Simulation summary

Formula, Symmetry, Method, Remark, net magnetic moment μ [Bohr magnetons per atom]
CaMnGe, P4/nmm, DFT-r2SCAN, -, 0.0
L12 MnPd3, -, DFT-r2SCAN, the magnetic order is undecided, 0.0
Sc3Se4, "I4/mmm, No. 139", DFT-r2SCAN, -, 0.0
Sr2PtP2, "Immm, No. 71", r2SCAN+rVV10, -, 0.0
Ag2Be9S10, P-4m2, DFT-r2SCAN, -, 0.0
Hf4Zr6Co9AuSn2Bi8, "P-4, No. 81", DFT-r2SCAN, -, 0.0
Ba4Ga6O12Te, I-43m, DFT-r2SCAN, -, 0.0
In3SbTe3, "Cm, No. 8", r2SCAN+rVV10, -, 0.0